Calculated properties

With isotropic Eliashberg theory in PBEsol, we obtain for Ba₂Ta₅O₉ [P4/mmm] a superconducting critical temperature Tc from the isotropic Eliashberg equations of 0.0 K.